First-principles data

Formula & Symmetry & System & Theory & Remark & Result \\
\hline
Cs2CdGeTe4 & I-42m & (100) surface, 9.0 Å film & DFT-HSE06 & - & mean distance to the nearest neighbour 2.921 Å; distance between the film's outermost nuclei 7.513 Å; shortest distance between two atoms 2.596 Å \\
CoSn4(110) surface & I41/acd & 6.5 Å slab & DFT-PBEsol & - & mean distance to the nearest neighbour 2.606 Å; distance between the film's outermost nuclei 5.261 Å; shortest distance between two atoms 2.506 Å \\
TiRu2Ge & - & (110) film, about 8 Å thick, with Si for the outermost Ge & DFT-PBEsol & - & mean distance to the nearest neighbour 2.525 Å; height between the outermost atoms 6.394 Å; distance from a replaced site to the nearest atom of the rest of the film 2.552 Å \\
Ca2LaCu4Ga2(001) surface & C2/m & 16.1 Å slab & DFT-r2SCAN & - & mean distance to the nearest neighbour 2.648 Å; distance between the film's outermost nuclei 14.55 Å; shortest distance between two atoms 2.420 Å \\
K2NaI3 & Immm & (100) surface, 9.5 Å film & DFT-HSE06 & - & mean distance to the nearest neighbour 3.260 Å; distance between the film's outermost nuclei 7.558 Å; shortest distance between two atoms 3.042 Å \\
CTa2 & - & (11-20) surface slab, thickness ~8 Å, Nb replacing the outermost Ta atoms & DFT-PBEsol & - & mean distance to the nearest neighbour 2.111 Å; height between the outermost atoms 6.054 Å; distance from a replaced site to the nearest atom of the rest of the film 2.073 Å \\
NbAu2Ag(110) surface & P4/mmm & 4.1 Å slab & DFT-r2SCAN & - & mean distance to the nearest neighbour 2.808 Å; distance between the film's outermost nuclei 2.102 Å; shortest distance between two atoms 2.729 Å \\
PdCu3(100) surface & I4/mmm & 7.4 Å slab & DFT-r2SCAN & - & mean distance to the nearest neighbour 2.530 Å; distance between the film's outermost nuclei 5.606 Å; shortest distance between two atoms 2.521 Å \\
YBiO3(0001) surface & R-3 & 9.8 Å slab & DFT-HSE06 & - & mean distance to the nearest neighbour 2.202 Å; distance between the film's outermost nuclei 7.526 Å; shortest distance between two atoms 2.122 Å \\
Ni4Cu3Al(100) surface & I4/mmm & 5.4 Å slab & DFT-r2SCAN & - & mean distance to the nearest neighbour 2.421 Å; distance between the film's outermost nuclei 3.766 Å; shortest distance between two atoms 2.383 Å \\
V3Ru4Zn & R-3m & (11-20) surface, 8.4 Å film & DFT-r2SCAN & - & mean distance to the nearest neighbour 2.470 Å; distance between the film's outermost nuclei 6.781 Å; shortest distance between two atoms 2.392 Å \\
Ni4Cu3Zn & I4/mmm & (100) surface, 9.9 Å film & DFT-r2SCAN & - & mean distance to the nearest neighbour 2.399 Å; distance between the film's outermost nuclei 8.182 Å; shortest distance between two atoms 2.365 Å \\
In3P2As(010) surface & Cc & 12.6 Å slab & DFT-r2SCAN & - & mean distance to the nearest neighbour 2.553 Å; distance between the film's outermost nuclei 11.11 Å; shortest distance between two atoms 2.512 Å \\
Ta4Ru(110) surface & I4/m & 10.2 Å slab & DFT-r2SCAN & - & mean distance to the nearest neighbour 2.718 Å; distance between the film's outermost nuclei 8.828 Å; shortest distance between two atoms 2.619 Å \\
HfTi2Si2(101) surface & P4/mbm & 6.0 Å slab & DFT-r2SCAN & - & mean distance to the nearest neighbour 2.556 Å; distance between the film's outermost nuclei 5.097 Å; shortest distance between two atoms 2.471 Å \\
Cu2NiO3(100) surface & Pmmn & 3.9 Å slab & DFT-r2SCAN & not the ground state & mean distance to the nearest neighbour 1.874 Å; distance between the film's outermost nuclei 2.214 Å; shortest distance between two atoms 1.834 Å \\